Formula; Space group; Case; Method; Calculated minimum direct energy gap [eV]
ScGaN2; P3m1; same cell size and shape as ScInN2; GW (G₀W₀@PBEsol); 2.160